Computed values

Task: estimate the r2SCAN+rVV10 result for a stack of MoS2, MoS2 and WS2 (bottom to top) in AbA BcB CbC stacking (sites lettered from the bottom, anions in capitals, strained to a common lattice) (remark: not checked against measurements).
Answer: net electron transfer from layer 1 to the overlying layer 2 1.70 ×10¹² cm⁻² and net electron transfer from layer 2 to the overlying layer 3 -0.88 ×10¹² cm⁻²

Task: estimate the r2SCAN+rVV10 result for a stack of MoSe2, MoSe2 and WSe2 (bottom to top) in AbA BcB CbC stacking (sites lettered from the bottom, anions in capitals, strained to a common lattice) (remark: not checked against measurements).
Answer: net electron transfer from layer 1 to the overlying layer 2 1.42 ×10¹² cm⁻² and net electron transfer from layer 2 to the overlying layer 3 -0.96 ×10¹² cm⁻²